Crystal	Space group	Functional	B_0 [GPa]
TiGe2O6	P-31m	GGA-PBEsol	235